DFT results

We ran DFT-r2SCAN on oxygen interstitial (O_i) in amorphous In-Zn oxide with In:Zn = 1:3 (at a site where it rests at charge 0 as a peroxide ion, with O bonded to Zn at 1.94 Å, Zn at 2.09 Å, In at 2.42 Å, and O bonded to Zn at 2.01 Å, In at 2.16 Å, Zn at 2.50 Å) (remark: a learned potential made the glass; not checked against measurements, and a related check on crystals missed; the RPA puts such levels lower in energy; one site in one model) and found that its transition level below conduction band (0/-2) is 0.24 eV. When a surface O atom (bonded to 4 Hf; 3.2 Å below the surface's top heavy atom; one of 2 alike) of amorphous HfO2 with 6.7 OH per nm² is calculated with PBEsol ΔSCF on r2SCAN+rVV10 geometries (remark: its lab check passed, but had no case like this; one small patch, and a learned potential made the glass), the core-level O 1s binding energy (from the vacuum level, calibrated to one measured line) is 534.60 eV and the core-level O 1s binding-energy shift (relative to the substrate's own line) is 0.09 eV. We ran ωB97X-D3(BJ) on gaseous InF3(CO)⁻ (doublet, anion of: carbonyltrifluoroindium) (remark: the ion is at best metastable) and found that its Hirshfeld charge on the In atom is 0.61 e, its Hirshfeld charge on each F atom is -0.43 e, its Hirshfeld charge on the carbonyl ligand is -0.31 e, its Hirshfeld spin population on the In atom is 0.23, its Hirshfeld spin population on each F atom is 0.04 and its Hirshfeld spin population on the carbonyl ligand is 0.68. When Zr on Si's site in alpha-quartz SiO2 [P3221] (charge -1, spin 1/2, about C2 symmetry, nucleus: Si with 4 O at 1.58 to 1.63 Å, 3.21 Å from the atom with the most spin, mean of 2 alike) is calculated with DFT-HSE06 (remark: a lower, rearranged state exists; the isotropic part lacks core polarization), the principal ²⁹Si hyperfine value (smallest in size) is 0.89 MHz, the principal ²⁹Si hyperfine value (middle in size) is 1.35 MHz and the principal ²⁹Si hyperfine value (largest in size) is 2.12 MHz. We ran DFT-HSE06 on zirconium-doped wurtzite GaN (12.5% of the cation sites) with 4.17% compensating cation vacancies (fully relaxed Ga40Zr6N48 supercell, one special quasi-random structure) (remark: not checked against measurements) and found that its longitudinal sound speed along c at open circuit is 7.15 km/s. We ran transition-state theory on r2SCAN+rVV10 on the reaction Hf(NMe2)4 → Hf(NMe2)3* + NMe2* (Hf(NMe2)4 = tetrakis(dimethylamido)hafnium) on pristine NiAl(110) (0.92 nm² surface unit cell, gas-phase pressure of 10 Pa) (remark: this method missed its lab check on sticking probabilities; crowded by its periodic images; the saddle may be that of another motion) and found that its log10 of the prefactor of the reaction from the adsorbed state in s⁻¹ (250 °C) is 12.9 and its log10 of the rate constant of the reaction from the adsorbed state in s⁻¹ (250 °C) is 6.5. When thermal ALD of Mo on Mo(110) from Mo(CH2CHCH2)4, then O2, then CH3OH (doses: 10 Pa for 2 s then 100 Pa for 10 s then 100 Pa for 10 s, with 5 s purges) is calculated with a mean-field microkinetic model on optB88-vdW//rev-vdW-DF2 (worse than guessing on published processes) (remark: this model missed its lab check; the precursor already loosens a ligand as it lands; the model has no sink for the precursor's carbon, so any that stays limits growth; saturation is unsure, as dense layers rebuild the surface; no growth of Mo, with solid MoO2 favoured; that may be false, as this functional puts deposition too far uphill), the net Mo growth per cycle (100 °C) is 0.00 atoms/nm² and the net Mo growth per cycle (200 °C) is 0.00 atoms/nm². When interstitial molybdenum diffusion in Ti2AlC [P63/mmc, hexagonal] is calculated with RPBE on r2SCAN geometries (remark: not checked against measurements), the migration barrier (within the (001) plane) is 0.73 eV and the solution energy at the highest saddle (against bulk Mo) is 2.93 eV. We ran DFT-r2SCAN on tungsten at an interstitial site (W_i) in zincblende GaAs [F-43m, cubic] (global-minimum configuration found for each charge state) and found that its lowest principal value of the elastic dipole (positive if it expands the crystal) (charge +1, Fermi level at the valence band top) is 3.7 eV, its middle principal value of the elastic dipole (positive if it expands the crystal) (charge +1, Fermi level at the valence band top) is 3.7 eV and its highest principal value of the elastic dipole (positive if it expands the crystal) (charge +1, Fermi level at the valence band top) is 6.1 eV. We ran LAK on r2SCAN geometries on an O atom (bonded to 1 In, 1 Ga and 1 Zn; to 3 In and 1 Ga without the defect; 2.33 Å from the defect) at an O vacancy holding one H (charge -1; as H on metal; the missing O was bonded to 3 In and 1 Ga; nearest metals In at 1.6 Å, In at 1.7 Å, In at 2.5 Å, In at 3.3 Å and In at 3.4 Å) in amorphous In-Ga-Zn oxide (In:Ga:Zn = 4:1:1) (remark: such values missed their lab check; a learned potential made the glass; it may ionize in a larger cell; metals trap two of the electrons, and in HSE06 such forms are almost never as stable as charge +1) and found that its quadrupole coupling C_Q of ¹⁷O is 2.68 MHz. When an ordered monolayer of the thiol C6H6S (R-SH → RS* + H*, R = phenyl, H* on a surface anion) on clean Cu2O(111) (3-molecule cell, 4.84 molecules/nm²) is calculated with optB88-vdW on rev-vdW-DF2 geometries (remark: not checked against measurements; a non-stoichiometric surface may be more stable; the molecules pull a cation off the surface, and may etch it), the reaction energy per molecule (from the uncoated surface and the gas, negative if favourable) is -2.08 eV. When Y2Cu2In [P4/mbm, tetragonal] (crystal structure from r2SCAN) is calculated with DFT-HSE06, the mean Fermi velocity is 4.78 ×10⁵ m/s. When Ru2P [Pnma, orthorhombic] is calculated with optB88-vdW//rev-vdW-DF2 (remark: not checked against measurements; has imaginary modes), the harmonic free energy of formation at 200 °C (from solid Ru and black phosphorus) is -0.340 eV/atom, the harmonic free energy of formation at 300 °C (from solid Ru and black phosphorus) is -0.341 eV/atom and the harmonic free energy of formation at 400 °C (from solid Ru and black phosphorus) is -0.343 eV/atom. When gaseous HfF4(thf) (name: tetrafluoro(tetrahydrofuran)hafnium) is calculated with binary-encounter-Bethe (BEB) theory on Hartree-Fock orbitals with an ωB97M-V threshold (remark: not checked against measurements; Hartree-Fock's electronic state may differ from DFT's), the electron-impact ionization rate coefficient (Maxwellian electrons, kT = 2 eV) is 8.1e-17 m³/s, the electron-impact ionization rate coefficient (Maxwellian electrons, kT = 3 eV) is 1e-15 m³/s, the electron-impact ionization rate coefficient (Maxwellian electrons, kT = 5 eV) is 1e-14 m³/s and the electron-impact ionization rate coefficient (Maxwellian electrons, kT = 10 eV) is 7.8e-14 m³/s. When a C atom (in CH3Zn; bonded to 3 H and Zn) of reacted ZnMe2 (split into CH3Zn (on Ru) and CH3 (on Ru)) on clean Ru(0001) (adsorbate coverage of 0.99 per nm²) is calculated with r2SCAN+rVV10 (remark: other products may be lower), the bond length C-H is 1.09 Å, the bond length C-Zn is 1.94 Å and the height above the adsorbate-free surface's top heavy atom is 4.1 Å. We ran ωB97X-D3(BJ) on gaseous Hf(cyclo[NSiH2NHSiH2])(CH3O)3 and found that its dipole moment is 1.02 D.